Simulation summary

HSE06 gives Be on Ga's site next to C on O's site in β-Ga2O3 (space group C2/m) (charge 0, spin 1/2, on the Ga site with 4 O at a mean 1.84 Å and the O site with 3 Ga at a mean 1.87 Å, about C1 symmetry, nucleus: O with 1 C at 1.47 Å and 3 Ga at 1.99 to 2.23 Å, 1.47 Å from the atom with the most spin) (remark: this charge is never the stable one) a principal ¹⁷O hyperfine value (smallest in size) of 0.55 MHz, a principal ¹⁷O hyperfine value (middle in size) of 2.48 MHz, a principal ¹⁷O hyperfine value (largest in size) of -25.7 MHz and a core-polarization part of the isotropic ¹⁷O hyperfine coupling of 5.44 MHz. HSE06 gives a La<sub>Hf</sub>-W<sub>Hf</sub> pair in monoclinic HfO<sub>2</sub> (space group P2<sub>1</sub>/c) (charge +2, spin 1/2, about C1 symmetry, nucleus: O with 3 Hf at 2.04 to 2.14 Å, 2.83 Å from the atom with the most spin) a principal ¹⁷O hyperfine value (smallest in size) of 0.16 MHz, a principal ¹⁷O hyperfine value (middle in size) of 0.27 MHz, a principal ¹⁷O hyperfine value (largest in size) of -8.43 MHz and a core-polarization part of the isotropic ¹⁷O hyperfine coupling of 2.25 MHz.